Calculated properties

[r²SCAN] Rb3ReO5 (space group P21/c), (111) surface (remark: perhaps lowered by a distortion): surface energy = 0.22 J/m²
[HSE06] Bi2Ge3Te6 (space group R-3m): theoretical least direct gap = 0.94 eV; vs measured: band gap = 0.24 eV (0 K)
[r2SCAN, quasi-harmonic to first order] rhombohedral Sc6IrO12 (scandium iridium oxide) (space group R-3, rhombohedral): mean linear thermal expansion at 300 K by r2SCAN = 7.0 10⁻⁶/K, mean linear thermal expansion from 300 to 1000 K by r2SCAN = 8.4 10⁻⁶/K, mean Grüneisen parameter at 300 K by r2SCAN = 1.31, thermal pressure coefficient at 300 K by r2SCAN = 3.63 MPa/K
[r²SCAN] trigonal In5S6 (indium sulfide) (space group P-3m1, trigonal): volume = 24.6 Å³ per atom
[HSE06] cubic Zn4OS3 (space group P-43m, cubic): theoretical least direct gap = 2.29 eV
[r²SCAN] orthorhombic Be3TeS2 (space group Cmc21, orthorhombic): electronic permittivity by r2SCAN = 5.84
[r2SCANh] CdSb2 (space group P41212): volume = 35.7 Å³ per atom
[r²SCAN] Sm5Ir3 (space group P4/ncc): density = 11.12 g/cm³, energy above competing phases = -31 meV/atom, states at Fermi level = 0.66 per eV per atom
[r2SCANh] rhombohedral RaLaGaTiO6 (space group R3, rhombohedral): magnetic moment = 0.00 μB per atom
[r²SCAN] monoclinic Y3InTe6 (yttrium indium telluride) (space group C2/m, monoclinic): formation energy = -1.29 eV per atom
[r²SCAN] CaAl3 (space group P63/mmc): shear modulus = 36 GPa, Young's modulus = 92 GPa
[r²SCAN] rhombohedral Ta3C2S (space group R3m, rhombohedral): formation energy = -0.76 eV per atom
[PBEsol] tetragonal CrB (space group I41/amd), (114) surface, no spin: surface energy = 3.65 J/m²
[an independent-particle absorption spectrum (r2SCAN, shifted to HSE06's gap)] monoclinic Li6BP(PO4)2 (space group Pm, monoclinic): theoretical height of the onset of absorption above the band gap = 0.00 eV, birefringence at 589 nm = 0.391, refractive index at 589 nm = 1.94
[r2SCAN+U+rVV10] rhombohedral MgNiO2 (magnesium nickel oxide) (space group R-3m, rhombohedral): formation energy = -2.14 eV per atom
[r2SCAN+rVV10] tetragonal Cs2In2Sb2I (space group I4/mmm, tetragonal): density = 5.04 g/cm³, energy above competing phases = 24 meV/atom, cohesive energy = 2.77 eV/atom, states at Fermi level = 0.11 per eV per atom
[Boltzmann equation in the hybrid HSE06] tetragonal Pb2TiO6 (lead titanium oxide) (space group P42/mnm, tetragonal), temperature: 300: mean lattice thermal conductivity in HSE06 at 300 K = 6.2 W/(m K), lattice thermal conductivity in its worst direction at 300 K by the Boltzmann equation in HSE06 = 6.21 W/(m K), ratio of the best direction's lattice thermal conductivity to the worst's at 300 K by the Boltzmann equation in HSE06 = 1.01, mean width of the phonons, as a share of their frequency, at 300 K by the Boltzmann equation in HSE06 = 3.36 %, share of the lattice thermal conductivity that is tunnelling between modes at 300 K by the Boltzmann equation in HSE06 = 9.62 %
[r2SCAN+rVV10] AgCd2GaTe4 (space group I-42m): shear modulus = 15 GPa, Young's modulus = 41 GPa
[r²SCAN] orthorhombic Cu4BeP2 (copper beryllium phosphide) (space group Ibam, orthorhombic): root-mean-square Fermi velocity = 3.87 10⁵ m/s, plasma frequency along a = 2.09 eV, plasma frequency along b = 1.59 eV, plasma frequency along c = 2.31 eV
[r²SCAN] tetragonal CaIn4Pb4 intermetallic (space group I4/mmm, tetragonal), (1 0 0) surface: surface energy = 0.31 J/m²
[r²SCAN] cubic Ni2GaO4 (nickel gallium oxide) (space group Fd-3m, cubic): magnetic moment = 0.43 μB per atom
[anisotropic Eliashberg theory in r2SCAN] orthorhombic VCoB3 (vanadium cobalt boride) (space group Cmcm, orthorhombic), spin-orbit: if heavy: superconducting temperature by anisotropic Eliashberg theory in r2SCAN, with any correction for spin-orbit coupling = 0.0 K
[r2SCAN+U] trigonal Mn2TiO6 (manganese titanium oxide) (space group P-31m, trigonal), temperature: 300: share of the heat-carrying phonons' scattering that is by four-phonon collisions at 300 K by the Boltzmann equation in r2SCAN+U = 5.4 %, free path beyond which half of the heat is carried at 300 K by the Boltzmann equation in r2SCAN+U = 36.2 nm
[a fit to the RPA's screening (on r2SCAN's bands)] monoclinic AgZn2GaSe4 (silver zinc gallium selenide) (space group Pc, monoclinic): inverse range of the screening = 1.21 Å⁻¹
[r2SCAN+U] monoclinic Ti2O3 (titanium oxide) (space group Cc, monoclinic): density = 4.40 g/cm³, energy above competing phases = 10 meV/atom; vs measured: Ti2O3 (corundum, R-3c): density = 4.574 g/cm³ (298 K, X-ray diffraction)
[HSE06] orthorhombic La2ZnO4 (lanthanum zinc oxide) (space group Pnma, orthorhombic): magnetic moment = 0.00 μB per atom
[r²SCAN] CrPd (space group Cmcm), (021) surface: surface energy = 1.63 J/m²
[strained cells' levels (r2SCAN, without spin-orbit coupling)] cubic Li3Bi (space group Fm-3m), temperature: 300, bands: hse06, carriers: electrons, doping: 19: electrons' deformation potential = 1.8 eV
[r²SCAN] orthorhombic Rb2RuAs2 (rubidium ruthenium arsenide) (space group Ibam, orthorhombic): volume = 31.9 Å³ per atom
[r²SCAN] rhombohedral Co3BeSi4 (cobalt beryllium silicide) (space group R3m, rhombohedral): energy above competing phases = 43 meV/atom, states at Fermi level = 0.46 per eV per atom
[r²SCAN] rhombohedral Ca2Rh3In intermetallic (space group R-3m, rhombohedral): magnetic moment = 0.00 μB per atom
[at 0 K, r2SCAN] BaSr6PbBe4Ti7O26 (space group Cm): largest clamped Pockels coefficient r = 47.73 pm/V, largest clamped n³r over the permittivity along the field = 8.81 pm/V, clamped n³r in the best direction = 544.0 pm/V